Calculated properties

AgAuRb2Te2 (space group P-6m2), at the lattice parameters of K2AgAuTe2 by HSE06 (remark: without LO-TO splitting) => highest phonon wavenumber at q = 0 (without LO–TO splitting) 150 1/cm
BGaP2 (space group R3m), +3% [1-100] uniaxial strain by r2SCAN+D4 => cell volume per atom 16 Å3/atom